rev-vdW-DF2 gives the reaction cyclo[C(CH2CH3)(O)CHCCHCH]* → CH3CH2C(O)CHCCHCH* on Ir(211) (remark: not checked against measurements) a reaction energy (each species adsorbed separately) of -0.86 eV.
rev-vdW-DF2 predicts that CH2CH_ad → CH2C_ad + H_ad on PtSi (011) (Si-terminated, axes b < a < c) (remark: not checked against measurements; the surface itself rearranges) has a reaction energy (each species adsorbed separately) of 0.80 eV.
r²SCAN+rVV10//rev-vdW-DF2 predicts that the reaction SiH3* → SiH2* + H* on Si-terminated IrSi(011) (axes b < a < c) (remark: not checked against measurements) has a reaction energy (each species adsorbed separately) of -0.39 eV.
optB88-vdW//rev-vdW-DF2 gives TiBr4* dissociation to TiBr3* + Br* over Si-terminated TiSi(210) (lattice constants b < c < a) (remark: this method puts whole depositions too far uphill) a reaction energy (each species adsorbed separately) of -0.29 eV.